Simulation summary

r2SCAN-D4//ωB97X-D3(BJ) gives gaseous GaMe3 (name: trimethylgallium (TMGa)) (remark: this method's mean absolute error is over its lab check's limit) a VIE of 9.22 eV. CCSD(T)//ωB97X-D3(BJ) gives gaseous SiH3(NHMe) (name: (methylamino)silane) (remark: not checked against measurements) a VIE of 9.22 eV and an adiabatic ionization potential of 8.71 eV. B2GP-PLYP-D3(BJ)//ωB97X-D3(BJ) gives gaseous Ge(SiH3)4 (name: tetrakis(silyl)germane) a VIE of 9.53 eV. B2GP-PLYP-D3(BJ)//ωB97X-D3(BJ) gives gaseous Mo(C2H4)(CO)4 (name: tetracarbonyl(ethylene)molybdenum) (remark: not checked against measurements) a VIE of 8.11 eV, an adiabatic ionization potential of 7.92 eV, a vertical electron affinity of 1.13 eV, an adiabatic electron affinity of 1.63 eV and a negative-ion vertical detachment energy of 2.06 eV. B2GP-PLYP-D3(BJ)//ωB97X-D3(BJ) gives gaseous GeS2 (name: germanium disulfide) (remark: spin-contaminated) a VIE of 10.03 eV. ωB97M-V//ωB97X-D3(BJ) gives gaseous AlCl2(NC4H8) (name: dichloro(pyrrolidino)aluminium) a VIE of 8.74 eV. r2SCAN-D4//ωB97X-D3(BJ) gives gaseous WPhF5 (name: pentafluoro(phenyl)tungsten) (remark: not checked against measurements) a VIE of 9.63 eV, an adiabatic ionization energy (rearranged cation) of 9.46 eV, a vertical electron affinity of 2.23 eV, an adiabatic electron affinity of 2.70 eV and a negative-ion vertical detachment energy of 3.09 eV. B2GP-PLYP-D3(BJ)//ωB97X-D3(BJ) gives gaseous ZnEt2(NHMe2) (name: (dimethylamine)diethylzinc) (remark: not checked against measurements) a VIE of 7.79 eV and an adiabatic ionization potential of 6.96 eV. PBE0-D3(BJ)//ωB97X-D3(BJ) predicts that gaseous NHF (name: fluorohydridonitrogen) (remark: not checked against measurements) has a VIE of 12.21 eV, a vertical electron affinity of 0.32 eV, an adiabatic EA (anion relaxes to weakly associated fragments) of 1.13 eV and a VDE (fragmented anion, loosely held together) of 3.87 eV. CCSD(T)//ωB97X-D3(BJ) gives gaseous AlOCl2 (name: dichlorooxoaluminium) (remark: not checked against measurements) a VIE of 12.24 eV, an adiabatic ionization energy (rearranged cation) of 10.26 eV, a vertical electron affinity of 3.19 eV, an adiabatic electron affinity of 3.67 eV and a negative-ion vertical detachment energy of 4.16 eV. r2SCAN-D4//ωB97X-D3(BJ) gives gaseous RhH2F (name: fluorodihydridorhodium) (remark: not checked against measurements; a species has a lower, rearranged form) a VIE of 9.82 eV, a vertical electron affinity of 1.10 eV and an adiabatic electron affinity of 2.15 eV. PBE0-D3(BJ)//ωB97X-D3(BJ) gives gaseous TaCl5(NH3) (name: amminepentachlorotantalum) (remark: not checked against measurements) a VIE of 10.21 eV, an adiabatic ionization potential of 9.61 eV, a vertical electron affinity of 1.92 eV, an adiabatic electron affinity of 2.18 eV and a negative-ion vertical detachment energy of 2.47 eV.